First-principles data

According to PBE+D3(BJ), tetragonal Li4BaN2 [#141] (remark: doubtful: it includes the strain energy of another functional's geometry) has a formation energy of -0.51 eV per atom.